phonons at Γ and the response to a field (r²SCAN) gives PN₂H (space group P2₁2₁2₁, No. 19) an ε_static as supplied to AMSET of 6.4 and an effective polar-mode energy Epo of 98 meV.
phonons at Γ and the response to a field (r²SCAN+rVV10) gives CdGaSbS (space group Pmn21) (temperature: 600, bands: hse06, carriers: holes, doping: 19) an ε_static as supplied to AMSET of 12.4 and an effective polar-mode energy Epo of 32 meV.
phonons at Γ and the response to a field (r²SCAN+rVV10) gives chalcopyrite LiGaTe₂ (space group I4̄2d, No. 122) an ε_static as supplied to AMSET of 9.0 and an effective polar-mode energy Epo of 27 meV.
phonons at Γ and the response to a field (r²SCAN) predicts that NaMg(SO₄)F·2H₂O (space group P2₁/m, No. 11) has an ε_static as supplied to AMSET of 5.9 and an effective polar-mode energy Epo of 52 meV.